Calculated properties

r2SCAN+rVV10 run on benzotriazole adsorbed on amorphous SiO2 with 4.1 OH per nm², coverage 0.69 per nm², intact (remark: one small patch, and a learned potential made the glass; the surface is metastable, as it has a lower form) finished: total Bader charge summed over the adsorbate atoms, net of nuclear charge = 0.10 e, shift in the local vacuum level above the surface upon adsorption = 0.33 eV
PBEsol + Boltzmann transport run on niobium monosulfide (NbS) [P-6m2] (remark: the same calculation in r2SCAN missed its lab check) finished: electron-phonon resistivity at 373 K along [100] = 26.0 uOhm cm, ρ_ph along the c axis at 373 K = 14.7 uOhm cm, direction-averaged phonon-limited resistivity at 373 K = 20.7 uOhm cm
detailed balance with unit sticking on RPBE//rev-vdW-DF2 run on N2H4 adsorbed on N-terminated ε-TaN(10-11) (remark: the same calculation in rev-vdW-DF2 missed its lab check on binding energies) finished: common logarithm of the desorption rate coefficient k_des in s⁻¹ at 200 °C = 5.8, common logarithm of the desorption rate coefficient k_des in s⁻¹ at 300 °C = 7.8, common logarithm of the desorption rate coefficient k_des in s⁻¹ at 400 °C = 9.2
HSE06-D3(BJ)//r2SCAN+rVV10 run on amorphous Si3N4 with surface densities of 4.3 NH2 and 4.3 NH per nm², reaction N-H* + Ru(C6H6)(chd) → N-Ru(C6H6)(chd·H)* (Ru(C6H6)(chd) = (benzene)(1,3-cyclohexadiene)ruthenium) at a full inhibitor layer of acetylacetone (enol) (bound by Hacac + NH2* → C5H7O2* + NH3; 3.4 per nm²), less one molecule per cell,, simulation cell cross-section 1.16 nm² (remark: not checked against measurements; a spectator ligand has slipped on or left its metal; an unconfirmed saddle; its edge-sharing tetrahedra may be unusually reactive; one patch of a glass that a learned potential made; the slab has a lower form) finished: energy of the transition state with respect to the separated reactants = 2.26 eV, E_a from the adsorbed state = 2.90 eV, ΔE_TS = E_TS(with inhibitor) − E_TS(without inhibitor), best site on each surface = 1.30 eV
r²SCAN run on ferroelectric lithium tantalate [R3c], interstitial Zn atom (remark: a lower state may be missing; the guest may have taken a host atom's site) finished: N_unpaired (q = +2) = 0.0
LC-ωPBE-D3(BJ)/SMD//B3LYP-D4 with no outer waters and a literature proton hydration energy run on the aqueous equilibrium [Se(OH)3]⁺ ⇌ [SeO(OH)2] + H⁺ (remark: the same calculation in ωB97M-V/SMD missed its lab check; the method's mean absolute error on like measurements is 4.1 log units) finished: pKa (25 °C) = -6.6
r²SCAN run on the (314) twin boundary in β-Sn (remark: this method missed its lab check; r2SCAN puts another bulk phase lower; a lower structure may exist; may depend on the cell's size; sensitive to the k-points) finished: grain boundary energy per unit area = 0.228 J/m^2, excess volume normalized by grain boundary area = 0.30 Å
PBE0-D3(BJ)//ωB97X-D3(BJ) run on gaseous CHClBr2, name: dibromochloromethane (remark: not checked against measurements) finished: adiabatic ionization energy (rearranged cation) = 9.97 eV, EA (adiabatic, anion made up of loosely associated fragments) = 1.35 eV, E(neutral) − E(anion) at the optimised anion geometry (weakly bound fragments) = 3.61 eV
PBEsol run on hydroxylated monoclinic HfO2(-111), with 2.3 terminal OH and 2.3 bridging OH per nm², band of the W-O stretch of O bonded to W (mixed with the bend of OH bonded to two Hf; one mode per cell) at the reacting site after the step O-H* + WF6 → O-WF5* + HF, 1.3 nm² cell (remark: such values missed their lab check in r2SCAN+rVV10; the product may have lower forms) finished: harmonic frequency = 970 cm^-1
rev-vdW-DF2 run on CpH adsorbed on Si-terminated tetragonal MoSi2(112) finished: minimum adsorbate–surface C–Si distance = 1.99 Å, maximum C-C bond length within the adsorbate = 1.56 Å
LAK on r2SCAN geometries run on amorphous In-Ga-Zn oxide (In:Ga:Zn = 1:4:1), Zn atom (neighbours O at 1.89, 1.95, 2.07, 2.21 and 2.43 Å; H at 2.04 Å; nearest metal Ga at 2.81 Å; 2.04 Å from the defect) at interstitial H (charge 0; as H on metal; nearest metals Zn at 2.0 Å, Ga at 2.1 Å, Ga at 2.6 Å, Ga at 2.9 Å and Ga at 3.2 Å) (remark: a learned potential made the glass; the isotropic part lacks core polarization; this form is never the stable one in HSE06) finished: isotropic HFCC of ⁶⁷Zn = -32.9 MHz, zinc-67 principal hyperfine parameter A of smallest magnitude = -23.7 MHz, ⁶⁷Zn hyperfine principal value (intermediate in magnitude) = -33.0 MHz, zinc-67 principal hyperfine parameter A of largest magnitude = -42.2 MHz
B2GP-PLYP-D3(BJ)//ωB97X-D3(BJ) run on gas-phase dissociative ionization e⁻ + Si(nPr)Cl → SiCl + nPr⁺ (rearranged) + 2 e⁻ (remark: not checked against measurements) finished: 0 K thermochemical threshold energy = 10.10 eV